DFT results

## Ca7Mg16BeF48 in Cm
r2SCAN0 results
magnetic moment: 0.00 μB per atom

## Zr19N20 in I4/m
r2SCAN meta-GGA results
magnetic moment: 0.00 μB per atom

## cesium tribromogermanate in Cmc21
HSE06+D3 results
magnetic moment: 0.00 μB per atom

## NbHf5C5 in C2/m
r2SCAN meta-GGA results
magnetic moment: 0.00 μB per atom

## Li3Cr2As3O12 in Ia-3d
r2SCAN+U results
magnetic moment: 0.00 μB per atom

## Sc3O4F in Cmc21
r2SCAN meta-GGA results
magnetic moment: 0.00 μB per atom

## VSrTlO5 in C2/c
r2SCAN meta-GGA results
magnetic moment: 0.00 μB per atom

## AlPdSi in F-43m
r2SCAN meta-GGA results
magnetic moment: 0.00 μB per atom

## Hf9N10 in P2/m
r2SCAN meta-GGA results
magnetic moment: 0.00 μB per atom

## Zr2ZnN2Se2 in R3m
r2SCAN meta-GGA results
magnetic moment: 0.00 μB per atom

## CdLi2SiSe4 in I-42m
HSE06+D3 results
magnetic moment: 0.00 μB per atom

## Ga2Fe3Te2 in C2/m
r2SCAN meta-GGA results
magnetic moment: 0.00 μB per atom

## Fe2AlGeSi in Pmma
r2SCAN meta-GGA results
magnetic moment: 0.00 μB per atom

## Mo6Ti10N15 in Im-3m
r2SCAN meta-GGA results
magnetic moment: 0.00 μB per atom

## NiPSe in Pbca
r2SCAN meta-GGA results
remark: the magnetic order is undecided
magnetic moment: 0.00 μB per atom

## InZnGeAs3 in Cm
r2SCAN+rVV10 results
magnetic moment: 0.00 μB per atom

## Zr2La2O5SeS in Cmcm
r2SCAN meta-GGA results
magnetic moment: 0.00 μB per atom

## Hf2LaNaO6 in Pmn21
r2SCAN meta-GGA results
magnetic moment: 0.00 μB per atom

## Al4La14Ba2O5Te2 in I4/mmm
r2SCAN+rVV10 results
magnetic moment: 0.00 μB per atom

## TcBi31As16S31Cl in Pm
r2SCAN+rVV10 results
magnetic moment: 0.00 μB per atom

## Ir4Cu8Te7I8 in P3m1
r2SCAN meta-GGA results
magnetic moment: 0.00 μB per atom

## Sc3Sb4 in P4/nmm
r2SCAN meta-GGA results
magnetic moment: 0.00 μB per atom

## BiHf2 in P63/mmc
DFT (PBEsol) results
magnetic moment: 0.00 μB per atom

## RhCoGe2 in Pmn21
DFT-LDA results
magnetic moment: 0.00 μB per atom